DFT results

We ran r2SCAN+rVV10 on a supported Mg_4 cluster on a single layer of MoSe₂ (most stable isomer lying flat on the surface) and found that its minimum intra-cluster Mg-Mg bond length is 3.11 Å, its distance to the nearest surface Se atom is 2.82 Å, its net atomic charge summed over the cluster, Bader method is 2.57 e, its μ_spin(cluster), Hirshfeld is 0.0 μ_B and its cluster–substrate binding energy excluding the relaxation of the detached cluster (positive = bound) is 2.37 eV.